DFT results

According to r²SCAN+D3(BJ)-ATM, ZrTa₃Pt₂Ge₄ (P1) (P1 order with 50% unlike pairs) (remark: doubtful: it includes the strain energy of another functional's geometry) has an energy relative to the ordered Cm structure of 12.04 meV atom⁻¹.
According to DFT-PBEsol, SrCrO4 (Pnma) has an E_f of -2.44 eV per atom. In experiments on SrCrO4 (monoclinic, P21/c), the formation enthalpy is -1435 kJ/mol.